compound, case, theory, remark, formation energy of the final state from the neutral dangling bond and gas-phase H2 [eV]
"near-interface dangling-bond defect on a Si atom bonded to two other Si atoms and one O, in Al-doped HfO2/SiO2 on (001) silicon", "0.4 Å into the Si from interface 4, the lower (001) face of Si against SiO2, total charge 0, reaction: Si• + H2 → Si-H + H", r2SCAN meta-GGA, "one path at one site in one model; the released atom ends up bonded, not free; an end point may not be fully relaxed; the same calculation in HSE06 missed its lab check", 0.05